First-principles data

| compound | case | method | remark | result |
|---|---|---|---|---|
| dried a-SiO<sub>2</sub> with strained, exposed Si sites and 1.4 free OH/nm² | reaction O-H* + Ru(tmm)(CO)3 → O-Ru(CO)3(tmm·H)* (Ru(tmm)(CO)3 = tricarbonyl(trimethylenemethane)ruthenium) at a full inhibitor layer of butanethiol (bound by BuSH → C4H9S* + H*; 0.7 per nm²), 1.45 nm² cell | rev-vdW-DF2//r2SCAN+rVV10 | not checked against measurements; one patch of a glass that a learned potential made; the slab has a lower form | ΔE, separated reactants → adsorbed products -0.75 eV |
| O-Ru(C<sub>6</sub>H<sub>6</sub>)(chd·H)*-modified a-HfO<sub>2</sub> (6.7 OH per square nanometre), the chemisorbed product of O-H* + Ru(C<sub>6</sub>H<sub>6</sub>)(chd) → O-Ru(C<sub>6</sub>H<sub>6</sub>)(chd·H)* | reaction Ru(C6H6)(chd·H)* + H2 → RuH(C6H6)(chd·H)* + H* (with that H on an atom that held the fragment), 1.19 nm² cell | rev-vdW-DF2//r2SCAN+rVV10 | not checked against measurements; a barrierless path may exist; a lower path may exist; one patch of a glass that a learned potential made | transition-state energy relative to the adsorbed state 1.83 eV; TS energy relative to separated reactants 1.69 eV |